Q: What does r2SCAN give for Mn substituting for Si at the coincidence interface of Si-terminated NiSi2(111) with Ti-terminated TiN(111) (one solute atom per 0.88 nm², matched at 7:12 surface cells, rotated by 10.9°, TiN strained by -2.8% and -2.8%) (remark: not checked against measurements; an idealized interface, with no sites tried inside the TiN; the solute relaxes over 1 Å off that site)?
A: The E<sub>seg</sub>,min (from a substitutional site in bulk NiSi<sub>2</sub>, negative if bound) is 0.24 eV.

Task: estimate the r2SCAN result for Co-for-Si substitution at the Σ5 (310)[001] STGB of fluorite NiSi<sub>2</sub> (substituting for Si 2.1 Å from the boundary plane, one solute atom per 0.92 nm²) (remark: not checked against measurements).
Answer: segregation energy from substitutional solution in the NiSi<sub>2</sub> bulk (negative when the solute is bound) 0.09 eV